* Pd5SrP3 (space group Cmcm): DFT-r2SCAN number of 4d electrons per palladium atom in filled states 9.2, barycentre of the filled part of the Pd 4d band referenced to the Fermi energy -3.69 eV, number of 3p electrons per phosphorus atom in filled states 3.7, barycentre of the filled part of the P 3p band referenced to the Fermi energy -4.44 eV
* Pt2LaSrP2 (space group P6_3/mmc): DFT-r2SCAN number of 3p electrons per phosphorus atom in filled states 4.0, barycentre of the filled part of the P 3p band referenced to the Fermi energy -3.51 eV
* NbHf4ScSi4 (space group P4/m): DFT-r2SCAN number of 3d electrons per scandium atom in filled states 1.9, barycentre of the filled part of the Sc 3d band referenced to the Fermi energy -1.48 eV, number of 5d electrons per hafnium atom in filled states 3.2, barycentre of the filled part of the Hf 5d band referenced to the Fermi energy -2.29 eV, number of 4d electrons per niobium atom in filled states 4.3, barycentre of the filled part of the Nb 4d band referenced to the Fermi energy -1.76 eV
* Mn2CrAs4 (space group C2/m): DFT-r2SCAN number of 3d electrons per chromium atom in filled states 5.0, barycentre of the filled part of the Cr 3d band referenced to the Fermi energy -2.22 eV, number of 3d electrons per manganese atom in filled states 5.6, barycentre of the filled part of the Mn 3d band referenced to the Fermi energy -3.01 eV, number of 4s electrons per arsenic atom in filled states 1.7, barycentre of the filled part of the As 4s band referenced to the Fermi energy -10.93 eV
* Mn3GaC2 (space group P63/mmc): DFT-r2SCAN number of 3d electrons per manganese atom in filled states 5.6, barycentre of the filled part of the Mn 3d band referenced to the Fermi energy -3.05 eV, number of 4s electrons per gallium atom in filled states 1.2, barycentre of the filled part of the Ga 4s band referenced to the Fermi energy -6.72 eV, number of 4p electrons per gallium atom in filled states 2.3, barycentre of the filled part of the Ga 4p band referenced to the Fermi energy -3.77 eV
* In4Ni2Ho5 (space group Pbam): DFT-r2SCAN number of 5d electrons per holmium atom in filled states 2.2, barycentre of the filled part of the Ho 5d band referenced to the Fermi energy -2.12 eV, number of 3d electrons per nickel atom in filled states 8.9, barycentre of the filled part of the Ni 3d band referenced to the Fermi energy -1.96 eV, number of 5s electrons per indium atom in filled states 1.1, barycentre of the filled part of the In 5s band referenced to the Fermi energy -5.93 eV
* Np2AgLi3S6 (space group C2/m): DFT-r2SCAN number of 4d electrons per silver atom in filled states 9.8, barycentre of the filled part of the Ag 4d band referenced to the valence band edge E_v -3.39 eV, number of 6d electrons per neptunium atom in filled states 2.3, number of 5f electrons per neptunium atom in filled states 3.9, barycentre of the filled part of the Np 5f band referenced to the valence band edge E_v -1.40 eV, number of 3p electrons per sulfur atom in filled states 4.7
* Zn3N2 (space group Ia-3): DFT-r2SCAN number of 3d electrons per zinc atom in filled states 10, barycentre of the filled part of the Zn 3d band referenced to the valence band edge E_v -6.35 eV, number of 2p electrons per nitrogen atom in filled states 4.9, barycentre of the filled part of the N 2p band referenced to the valence band edge E_v -3.28 eV
* Pt5Ge (space group C2/m): DFT-r2SCAN number of 5d electrons per platinum atom in filled states 9.0, barycentre of the filled part of the Pt 5d band referenced to the Fermi energy -3.37 eV, number of 4s electrons per germanium atom in filled states 1.5, barycentre of the filled part of the Ge 4s band referenced to the Fermi energy -9.36 eV, number of 4p electrons per germanium atom in filled states 2.7, barycentre of the filled part of the Ge 4p band referenced to the Fermi energy -5.20 eV
* β-Cd2O3H3Cl: DFT-r2SCAN number of 4d electrons per cadmium atom in filled states 9.9, barycentre of the filled part of the Cd 4d band referenced to the valence band edge E_v -6.24 eV, number of 2p electrons per oxygen atom in filled states 5.2, barycentre of the filled part of the O 2p band referenced to the valence band edge E_v -2.92 eV, number of 1s electrons per hydrogen atom in filled states 0.3, barycentre of the filled part of the H 1s band referenced to the valence band edge E_v -5.59 eV
* YScZn (space group P63/mmc): DFT-r2SCAN number of 4d electrons per yttrium atom in filled states 2.7, barycentre of the filled part of the Y 4d band referenced to the Fermi energy -1.35 eV, number of 3d electrons per scandium atom in filled states 1.8, barycentre of the filled part of the Sc 3d band referenced to the Fermi energy -1.05 eV, number of 3d electrons per zinc atom in filled states 9.9, barycentre of the filled part of the Zn 3d band referenced to the Fermi energy -6.95 eV
* C2H8N4O4S2 (space group P-1): r2SCAN+rVV10 number of 2p electrons per nitrogen atom in filled states 3.8, barycentre of the filled part of the N 2p band referenced to the valence band edge E_v -6.10 eV, number of 3p electrons per sulfur atom in filled states 2.8, barycentre of the filled part of the S 3p band referenced to the valence band edge E_v -2.63 eV
* SnTe (space group Cmcm): r2SCAN+rVV10 number of 5s electrons per tin atom in filled states 1.9, barycentre of the filled part of the Sn 5s band referenced to the Fermi energy -6.40 eV, number of 5p electrons per tin atom in filled states 2.0, number of 5s electrons per tellurium atom in filled states 1.8, barycentre of the filled part of the Te 5s band referenced to the Fermi energy -11.37 eV, number of 5p electrons per tellurium atom in filled states 4.3
* Pt2AsTe (space group R3m): r2SCAN+rVV10 number of 5d electrons per platinum atom in filled states 8.9, barycentre of the filled part of the Pt 5d band referenced to the Fermi energy -3.58 eV, number of 4s electrons per arsenic atom in filled states 1.8, barycentre of the filled part of the As 4s band referenced to the Fermi energy -11.05 eV, number of 4p electrons per arsenic atom in filled states 3.3, barycentre of the filled part of the As 4p band referenced to the Fermi energy -3.71 eV
* InFrTe (space group Cmcm): r2SCAN+rVV10 number of 5s electrons per indium atom in filled states 1.3, barycentre of the filled part of the In 5s band referenced to the Fermi energy -5.40 eV, number of 5p electrons per indium atom in filled states 1.8, number of 5s electrons per tellurium atom in filled states 1.8, barycentre of the filled part of the Te 5s band referenced to the Fermi energy -11.24 eV, number of 5p electrons per tellurium atom in filled states 4.8
* PtTaSi (space group P-62m): DFT-r2SCAN number of 5d electrons per tantalum atom in filled states 4.2, barycentre of the filled part of the Ta 5d band referenced to the Fermi energy -2.99 eV, number of 5d electrons per platinum atom in filled states 8.9, barycentre of the filled part of the Pt 5d band referenced to the Fermi energy -4.97 eV, number of 3p electrons per silicon atom in filled states 3.0, barycentre of the filled part of the Si 3p band referenced to the Fermi energy -4.89 eV